First-principles data

gaseous GeMe3(OiPr), name: isopropoxytrimethylgermane by PBE0-D3(BJ)//ωB97X-D3(BJ) (remark: not checked against measurements) => IE_v 8.84 eV, IE_ad 8.47 eV